r²SCAN+SOC run on (110) fluorite PaO2 surface, thickness t = 9.5 Å finished: density of states within about 0.2 eV of the Fermi level = 1.121 states/eV per atom
DFT-r2SCAN run on (10-10) Fe2Mo surface (P6_3/mmc, hexagonal), thickness t = 4.0 Å finished: density of states within about 0.2 eV of the Fermi level = 0.804 states/eV per atom, spin polarisation near the Fermi level = -31.62 %, largest spin moment on one atom = 3.189 μB
DFT-r2SCAN run on IrNi2 (I4/mmm, tetragonal) finished: density of states within about 0.2 eV of the Fermi level = 1.595 states/eV per atom, mean Fermi velocity = 3.177 10⁵ m/s
DFT-HSE06 run on (110) Ta5Mo4 surface (I4/mmm, tetragonal), thickness t = 13.6 Å finished: density of states within about 0.2 eV of the Fermi level = 0.602 states/eV per atom